Simulation summary

[HISS] V2CrGaO6 (R3), neutral vanadium on the Cr site, 40-atom supercell: calculated maximum gap around the Fermi energy = 3.944 eV, calculated HOMO-LUMO gap = 3.944 eV, cell spin magnetic moment = 5 Bohr magnetons, maximum atom-resolved spin moment = 2.573 Bohr magnetons